Crystal & Space group & System & Theory & Remark & Result \\
\hline
amorphous Ga-Zn oxide (Ga:Zn = 5:1) & - & O atom (neighbours Ga at 1.86 Å (which has 4 O), Ga at 1.89 Å (3 O), Ga at 1.90 Å (4 O); 2.96 Å from the defect) at an O vacancy (charge +1; the missing O was bonded to 2 Ga and 2 Zn; nearest metals Ga at 1.8 Å, Zn at 2.0 Å, Zn at 2.2 Å, Ga at 2.3 Å and Ga at 3.2 Å) & LAK on r2SCAN geometries & not checked against measurements; a learned potential made the glass; this form is never the stable one in HSE06 & ¹⁷O a_iso -70.0 MHz; principal value of A(¹⁷O) with the smallest magnitude -61.1 MHz; ¹⁷O hyperfine principal value (intermediate in magnitude) -61.3 MHz; largest-magnitude ¹⁷O A-tensor principal component -87.7 MHz \\
hydrogen-covered germanium (001) 2×1 surface & - & reaction Si (second layer) + Ge (top layer) → Si (top layer) + Ge (second layer) (direct exchange between the top two layers; the two bonded atoms swap places directly, with no adatom or vacancy to help), 2.56 nm² supercell & HSE06-D3(BJ)//r2SCAN+rVV10 with a ωB97M-V cluster correction & not checked against measurements & reaction energy ΔE -0.15 eV \\
rutile cell of 8 TiO2 formula units with substitution of 1 Sc for Ti and 1 Cl for O & - & energetically preferred among the configurations studied, no residual stress, space group No. 8 (Cm), a ≤ b (ideal rutile host axes), monodomain at 0 K with strain held fixed & DFT (PBEsol) & the same calculation in r2SCAN+rVV10 missed its lab check; the cell is polar, so this may be a frozen ferroelectric's response; undoped rutile TiO2 comes out much too soft & smallest eigenvalue of the static dielectric tensor 28.5; intermediate principal component of the diagonalized static dielectric tensor 59.7; maximum principal static relative permittivity 126 \\
native copper oxide modeled as Cu2O(100) with 5.6 bridging OH nm⁻² & - & reaction C5H7O2* + H* → Hacac at a full inhibitor layer of acetylacetone (enol) (bound by Hacac + OH* → C5H7O2* + H2O; 2.8 per nm²), surface cell area 1.43 nm² & r2SCAN+rVV10 & the saddle may be that of another motion & d_TS(H–O) of the bond formed in the reaction 0.98 angstrom; d_TS(O–H) of the bond cleaved in the reaction 2.68 angstrom; O-Cu interatomic distance at the TS geometry (min. of 3 bonds broken in the reaction) 1.94 angstrom; longest of the 3 scissile O–Cu bond lengths in the TS geometry 3.14 angstrom; lower bound on ν_imag of the transition state 87 cm^-1; zero-point energy (ZPE) correction to the activation barrier -0.03 eV \\
a-SiO2 with a surface OH coverage of 4.1 per nm² & - & reaction O-H* + MoO2Cl2 → O-MoO2Cl* + HCl at a full inhibitor layer of ethanol (bound by EtOH + OH* → C2H5O* + H2O; 3.4 per nm²), surface cell area 1.45 nm² & r2SCAN+rVV10 & one patch of a glass that a learned potential made; the slab has a lower form & Bader charge on the reacting O atom in the transition state -1.43 e; Bader charge on the reacting H atom in the transition state 0.50 e; Bader charge on the reacting Mo atom in the transition state 2.58 e; Bader charge on the reacting Cl atom in the transition state -0.49 e \\
SiBr(a) → Br(a) + Si(a) dissociation step on the Si-terminated (112) facet of tetragonal MoSi2 & - & - & harmonic transition-state theory on rev-vdW-DF2 & this method missed its lab check on barriers; the surface itself rearranges & log₁₀ of the forward rate constant k_f (s⁻¹) at 200 °C 9.9; log₁₀ of the forward rate constant k_f (s⁻¹) at 300 °C 10.3; log₁₀ of the forward rate constant k_f (s⁻¹) at 400 °C 10.6 \\
metathesis reaction Pt(CH2CHCH2)2 + AlCl3 → Pt(CH2CHCH2)Cl + Al(CH2CHCH2)Cl2 in the gas phase & - & - & ωB97M-V//ωB97X-D3(BJ) & not checked against measurements & reaction enthalpy ΔH_r (298 K) 116.5 kJ mol⁻¹; free enthalpy of reaction Δ_rG at 100 °C and 1 bar 100.4 kJ mol⁻¹; free enthalpy of reaction Δ_rG at 200 °C and 1 bar 96.9 kJ mol⁻¹; free enthalpy of reaction Δ_rG at 300 °C and 1 bar 93.5 kJ mol⁻¹; free enthalpy of reaction Δ_rG at 400 °C and 1 bar 90.2 kJ mol⁻¹ \\
pristine Mo(110) & - & O atom (in C4O4W; bonded to C, and to 3 Mo of the surface) of the adsorbed product of the step W(CO)5* → W(CO)4* + CO* (earlier: W(CO)6 dissociates at its bond to CO), adsorbed at a surface density of 0.89 × 10¹⁴ per cm² & PBEsol ΔSCF on r2SCAN+rVV10 geometries & its lab check passed, but had no case like this; the product may have lower forms & binding energy of the O 1s photoemission line (zero at the Fermi level, calibrated using one measured line) 532.01 eV \\
gaseous AlCl2(OMe) & - & name: dichloro(methoxo)aluminium & PBE0-D3(BJ)//ωB97X-D3(BJ) & not checked against measurements & VIE 10.80 eV; adiabatic ionization potential 10.09 eV; EA (adiabatic) 1.03 eV; vertical detachment energy of the anion 2.51 eV \\
polar orthorhombic ZrO2 (space group 29) with cation-site Be at 3.12% and compensating O vacancies on 1.56% of the O sublattice & - & (111)-oriented film, ε = +2% (biaxial), one Zr31BeO63 special quasirandom structure, monodomain, x1 along the long cell axis, x3 along P referenced to fluorite & r2SCAN+rVV10 & not checked against measurements & effective piezoelectric coefficient d33,f of a clamped film along the film normal 1.17 pm/V \\
reactant complex of the gas-phase reaction Hf(CH3)2Cp2 + Si(OH)(OSiH3)3 → Hf(OSi(OSiH3)3)(CH3)Cp2 + CH4 & - & singlet; second reactant: a molecular model of a lone silanol; surface modeled: silica & ωB97M-V//ωB97X-D3(BJ) & not checked against measurements & relative enthalpy at 298 K (vs. separated reactants) -30.8 kJ mol⁻¹ \\
aqueous cleavage of the In-O bond of [In(OH)3-OSi(OH)3]⁻ (a cluster model of a silicate of In) by F⁻ & - & explicit solvation by 3 further H2O, 1 mol dm⁻³ etchant, mechanism in which the metal first coordinates the new ligand & LC-ωPBE-D3(BJ)/SMD//B3LYP-D4 & this method missed its lab check; continuum solvation is poor at so high a charge; includes the metal's uptake of water; the metal may hold too few waters; forms with a further bridge, which can be much lower, were left out & ΔG of the reactant complex vs. separated reactants (25 °C) 22.3 kJ mol⁻¹; Gibbs free energy change at 25 °C from the separated reactants to transition state 1 (In-F bond-forming step) 34.8 kJ mol⁻¹; free-energy difference at 25 °C (first intermediate, with the bond intact and a non-water entering group attached to the metal, minus separated reactants) 17.7 kJ mol⁻¹; G_rel of the 2nd TS (2 H transfers, T = 25 °C, zero at isolated reactants) 48.7 kJ mol⁻¹; Gibbs energy of the 2nd intermediate with respect to the infinitely separated reactants at 25 °C (bond retained, new group other than water coordinated to the metal) 44.7 kJ mol⁻¹; Gibbs free energy of TS3 (In-O bond cleavage) relative to the separated reactants at 25 °C 48.7 kJ mol⁻¹ \\
MoP & P-6m2, hexagonal & substitutional aluminum on the phosphorus site, rich limits from the elemental reference phases or the onset of spontaneous vacancy formation, neglecting secondary compound phases & RPBE on r2SCAN geometries & not checked against measurements & dissolution energy of Al from bulk Al (Mo-rich) 0.30 eV; dissolution energy of Al from bulk Al (P-rich) 1.56 eV \\
gaseous HfMe(OMe) & - & name: methoxo(methyl)hafnium & ωB97X-D3(BJ) & - & Hf–C distance (center to ligand) 2.181 angstrom; Hf–O distance 1.892 angstrom; ∠C–Hf–O 132 deg \\
structurally distorted (100)-oriented cubic TaN with a bare surface & - & S atom (in F2S; bonded to 2 F, and to Ta of the surface) of reacted SF6 (split into F2S (on Ta) and 4 × F (on Ta)), adsorbed at a surface density of 0.65 × 10¹⁴ per cm² & RPBE ΔSCF on r2SCAN+rVV10 geometries & not checked against measurements; the thin slab distorts; the surface is metastable, as it has a lower form; the slab is probably too thin, so it may be 0.4 eV off; other products may be lower & ΔBE(S 2p3/2) vs. S bonded to 6 F in gas-phase SF6, after adding the work function Φ of the adsorbate-free surface -11.07 eV \\
hexagonal La2O3 & P-3m1 & F on O's site, in its lowest form at each charge & r2SCAN meta-GGA & its two charges lie on unlike sites or axes; one charge would lose its carrier to a band; not checked against measurements & (-/+) transition level above the valence band 4.23 eV; rate of change with pressure of E_T − E_V for the (+1/-1) level 10 meV/GPa; pressure coefficient of E_C − ε(+1/-1) -8 meV/GPa \\
Σ3 (110) twist grain boundary in fcc Ag & - & - & LAK + Landauer transport & the same calculation in r2SCAN missed its lab check; a lower structure may exist & AR 0.260 fΩ m²; mean electron reflection probability 19.1 %; area-normalised Landauer conductance, G/A 0.7338 ×10¹⁵ S/m² \\
amorphous In-Ga-Zn-O (In:Ga:Zn = 1:1:2) & - & O atom (bonded to 1 In, 1 Ga and 2 Zn; 2.95 Å from the defect) at interstitial H (charge -1; as H on metal; nearest metals Zn at 1.7 Å, Zn at 1.8 Å, Ga at 2.2 Å, Zn at 2.9 Å and Zn at 3.1 Å) & HSE06 on r2SCAN geometries & such values missed their lab check; a learned potential made the glass; usually not the lowest form at this charge; includes a lasting rearrangement of the glass & C_Q(¹⁷O) 2.50 MHz \\
a-Ta2O5 with a surface OH coverage of 4.7 per nm² & - & reaction C4H10O3P* + H2O → BuPO3H2 + OH* at a full inhibitor layer of butylphosphonic acid (bound by BuPO3H2 + OH* → PC4H10O3* + H2O; 4.7 per nm²), cell footprint 1.27 nm², gas pressure set to 10 Pa & transition-state theory on rev-vdW-DF2//r2SCAN+rVV10 & r2SCAN+rVV10 missed its lab check on layers' densities and losses; a higher saddle may lie on the way; no saddle was found; one patch of a glass that a learned potential made; the barrier from the intact adsorbed state is unknown; the loss may only thin the layer; the reference surface relaxed to a lower form; the slab has a lower form & log10 of the site-normalised net rate (s⁻¹) at 150 °C, parallel reactions not considered -4.7; log10 of the site-normalised net rate (s⁻¹) at 250 °C, parallel reactions not considered -2.0; log10 of the site-normalised net rate (s⁻¹) at 350 °C, parallel reactions not considered -0.1; log10 of the site-normalised net rate (s⁻¹) at 450 °C, parallel reactions not considered 1.2 \\
Ir deposition on an Ir(111) substrate by thermal ALD with sequential exposures to IrCl(CO)3 and then NH3 & - & doses: 10 Pa for 2 s then 100 Pa for 10 s, with 5 s purges & a mean-field microkinetic model on optB88-vdW//rev-vdW-DF2 (worse than guessing on published processes) & this model missed its lab check; the model has no sink for the precursor's carbon, so any that stays limits growth; no growth of Ir; that may be false, as this functional puts deposition too far uphill; not yet steady & net Ir atom uptake per ALD cycle at 100 °C 0.015 atoms/nm² \\
aqueous SiH3-SnH3 + F⁻ reaction (Si–Sn cleavage, SiGeSn cluster model) & - & associative pathway, 3 additional explicit waters, etchant concentration 1 mol/L & ωB97M-V/C-PCM//B3LYP-D4 & this method missed its lab check & ΔG of the reactant complex vs. separated reactants (25 °C) 42.4 kJ mol⁻¹; Gibbs free energy change at 25 °C from the separated reactants to transition state 1 (Si-F bond-forming step) 49.3 kJ mol⁻¹; free energy of intermediate 1 (adduct) at 25 °C with respect to the separated reactants 17.2 kJ mol⁻¹; G_rel of intermediate 2 after bond scission and attachment of a new group to the center (25 °C, reference: separated reactants) 24.3 kJ mol⁻¹; Gibbs free energy change ΔG from the free reactants to the 3rd intermediate (bond broken, central atom bearing a new group) at 25 °C 8.4 kJ mol⁻¹; ΔG(TS4) vs. separated reactants (H transfer, 25 °C) 47.8 kJ mol⁻¹ \\
the reaction TiF2* + H* → TiF* + HF* on Al-terminated γ-TiAl(110) & - & - & optB88-vdW//rev-vdW-DF2 & the same calculation in rev-vdW-DF2 missed its lab check; the saddle is only one stage's, and another may be higher; DFT didn't follow the whole path & ΔE‡ from the separately adsorbed reactants 2.84 eV \\
Si vacancy close to the interface of a Si0.5Ge0.5 epilayer pseudomorphically strained to Si(001) & - & 0.7 Å into the Si0.5Ge0.5 from interface 1, at a site bonded to 2 Ge + 2 Si, Fermi level at the VBM of Si0.5Ge0.5, against Si & r2SCAN meta-GGA & one site in one model; not checked against measurements & defect formation energy in charge state 0 3.15 eV; defect formation energy in charge state -1 3.21 eV; defect formation energy in charge state -2 3.55 eV \\
amorphous In-Ga-Zn-O (In:Ga:Zn = 1:3:6) & - & O atom (neighbours Ga at 1.86 Å (which has 3 O), Ga at 1.87 Å (4 O), Zn at 1.95 Å (5 O); 3.17 Å from the defect) at an O vacancy (charge +1; the missing O was bonded to 1 In, 1 Ga and 1 Zn; nearest metals Ga at 2.1 Å, In at 2.1 Å, Zn at 2.5 Å, Zn at 3.2 Å and Ga at 3.4 Å) & r2SCAN meta-GGA & not checked against measurements; a learned potential made the glass; this form is never the stable one in HSE06 & ¹⁷O a_iso -55.6 MHz; principal value of A(¹⁷O) with the smallest magnitude -49.1 MHz; ¹⁷O hyperfine principal value (intermediate in magnitude) -49.4 MHz; largest-magnitude ¹⁷O A-tensor principal component -68.2 MHz \\